With GGA-PBEsol, we obtain for BaBe4As3 (space group No. 123) a bulk elastic modulus of 67 GPa. Calculations on Ba5In4Sb6 (space group No. 59) with r²SCAN+rVV10 yield a bulk elastic modulus of 35 GPa.